Simulation summary

DFT (LDA) gives antipolar o-ZrO₂ (Pbca) with 6.25% of cation sites occupied by Si and 6.25% by Ti (stress-free, one quasi-random Zr28Si2Ti2O64 cell) (remark: not checked against measurements) a short lattice constant of the pseudocubic cell of 4.939 Å, an intermediate pseudo-cubic cell parameter of 5.015 Å and a longest pseudocubic lattice parameter of 5.157 Å. r²SCAN on PBEsol geometries gives argon atoms randomly occupying rhodium lattice sites in cubic Rh (Fm-3m) (5.8 per 100 lattice sites) a rough proportion of the projected density of states (PDOS) at the Fermi energy due to rhodium of 99 % and a rough proportion of the projected density of states (PDOS) at the Fermi energy due to argon of 1 %.